First-principles data

* monoclinic ZrO2 (space group P21/c), Ca on Zr's site next to Ta on Zr's site, charge -2, spin 1/2, about C1 symmetry, nucleus: Ca with 7 O at 2.22 to 2.43 Å, part of the defect, 3.31 Å from the atom with the most spin: DFT-HSE06 (remark: the isotropic part lacks core polarization) ⁴³Ca hyperfine tensor eigenvalue of smallest absolute value -0.25 MHz, Ca-43 hyperfine principal value with the intermediate modulus -0.27 MHz, largest-magnitude principal value of the ⁴³Ca hyperfine tensor -0.66 MHz